Computed values

formula, symmetry, experiment, method, electronic contribution to the dielectric constant from r2SCAN
CH2O2, Pna21, -, DFT-r2SCAN, 2.13
AgYSe2, Pnma, -, DFT-r2SCAN, 7.20
AgRb2Cl3, Pnma, -, DFT-r2SCAN, 2.73
KCl3, Pnma, -, DFT-r2SCAN, 3.20
Si5O(AsO4)6, R-3, -, DFT-r2SCAN, 2.70
RbBr2F, P4/nmm, -, DFT-r2SCAN, 2.80
PbO2, P-3m1, "PbO2 (rutile type, P42/mnm): electronic permittivity 6.76 (from n squared)", DFT-r2SCAN, 5.93
AlNaF4, Cmcm, -, DFT-r2SCAN, 1.83
B4O5S, P1, -, DFT-r2SCAN, 2.69
InCa3P3, Pnma, -, DFT-r2SCAN, 8.28
Mg2CuO2F, R-3m, -, DFT-r2SCAN, 3.70
ilmenite-type BiNaO3, -, -, DFT-r2SCAN, 4.01
GaTlF4, Pnma, -, DFT-r2SCAN, 2.94
π-YBO3, -, -, DFT-r2SCAN, 3.34
Li7O2I3, I4/mmm, -, DFT-r2SCAN, 3.81
MgNa3H5, P4/mbm, -, DFT-r2SCAN, 3.06